Mo(110) with half a monolayer of O adsorbed at three-fold hollows in a (2×1) pattern, surface Mo atom (bonded to H, O and 10 Mo, and to O of the adsorbate; 1.1 Å below the adsorbate-free surface's top heavy atom) beside reacted acetylacetone (enol) (split into C5H7O2 (on Mo) and H (on Mo)), coverage 0.89 × 10¹⁴ cm⁻²
functional: PBEsol ΔSCF on r²SCAN+rVV10 geometries
remark: its lab check passed, but had no case like this; other products may be lower
Fermi-referenced Mo 3d5/2 XPS binding energy calibrated to a single measured peak: 228.22 eV
E<sub>B</sub>(Mo 3d5/2) − E<sub>B</sub>(substrate Mo 3d5/2): 0.32 eV